First-principles data

When CsZnP (space group P-6m2) (-2.4% uniaxial strain along [1-100], other dimensions held) is calculated with mTASK, the effective mass of electrons is 0.37 mₑ. When LaRhIn4Si2 (space group P4/mmm) is calculated with HSE, the ΔH_f is -0.43 eV atom⁻¹. We ran HSE on Cd2Be3Se5 (space group I-4m2) and found that its ΔH_f is -0.79 eV atom⁻¹. When CuCo2Ni (space group I-4m2) is calculated with PET-OMat-S (machine-learned potential), the mean atomic volume is 11.0 Å³/atom.